Calculated properties

r²SCAN gives Cr2HfN4W (P3m1, no. 156) (-1% biaxial strain in the (0001) plane) (remark: doubtful) a N(E) within ~0.4 eV of E_F of 0.521 states/eV per atom, a strain energy E_s of 4.211 meV/atom and an average of the two in-plane principal stresses (tension taken as positive) of -6.792 GPa.
r²SCAN gives Nb2WTiO8 (Pm) (+1.6% biaxial strain in the (001) plane) a N(E) within ~0.4 eV of E_F of 0.486 states/eV per atom and an average of the two in-plane principal stresses (tension taken as positive) of 4.344 GPa.